Task: estimate the MACE-MPA-0 (machine-learned potential) result for InB₄NAs₄ [R3m] ((10-10) plane strained biaxially by +2.4%).
Answer: lowest q = 0 optical phonon frequency ν_opt (minus sign if imaginary) 46.08 cm-1

Q: What does hybrid DFT (HSE06) give for V3Al [Cmmm] (remark: doubtful: it includes the strain energy of another functional's geometry)?
A: The formation energy from the elements is -0.1 eV atom⁻¹.

Q: What does PET-MAD-S 1.6 (machine-learned potential) give for Na₂InScS₄ [P-3m1]?
A: The modulus of rigidity (Hill average) is 28.96 GPa, the polycrystalline Young's modulus (Hill) is 73.51 GPa, the elastic stiffness coefficient c11 is 112.5 GPa, the elastic stiffness coefficient c12 is 34.59 GPa, the elastic stiffness coefficient c13 is 23.26 GPa and the elastic stiffness coefficient c33 is 94.51 GPa.

Q: What does DFT (PBEsol) give for Ca₂Zn₂Sb₂O [P6₃/mmc] (remark: doubtful: two programs disagree under PBEsol)?
A: The relative permittivity εr (electronic contribution, averaged over directions) is 11.94 and the n∞ (orientational average) is 3.455.